Simulation summary

Pd-In-Sn compound PdInSn (F-43m, No. 216) by DFT (PBEsol) => volume per atom 21.7 A^3/atom
In4GaP3As2 (R3m), -1.5% uniaxial strain along [11-20] by MACE-MPA-0 (machine-learned potential) => strain energy Es 1.338 meV atom⁻¹, uniaxial normal stress (compression negative) -1.072 GPa
Cu2 Ni1 O4 Si1 (P2/m, No. 10), -1.6% axial strain in the [001] direction by hybrid DFT (HSE06) => longest Cu bond length in the first coordination shell 1.850 Å, average strain perpendicular to the loading direction 0.560 %
RbBr2 (C2/m) by DFT (PBEsol) => maximum phonon frequency at Γ (simulation cell) 212.9 1/cm
zinc-blende aluminum phosphide, under biaxial strain of -1.5% in the (111) plane by DFT (r2SCAN) => direction-averaged n(0) 2.705, birefringence (ne − no) 0.022 [experiment: unstrained AlP (zincblende, F-43m): refractive index = 3 (at 500 nm)]
Pt-Rh-Al compound PtRhAl2 (I-4m2, No. 119) by MS-PBEl => volume per atom 14.1 A^3/atom
Ge8 Pb1 Si3 (P3m1, No. 156), +0.75% shear, axes [1-100] and [11-20] by DFT (PBEsol) => strain energy Es 0.167 meV atom⁻¹, shear stress σs 0.294 GPa
potassium tantalum arsenide (KTaAs2) (I-42d, No. 122), under biaxial strain of -0.8% in the (001) plane by hybrid DFT (HSE06) (remark: without LO-TO splitting) => top zone-centre optical mode 305 1/cm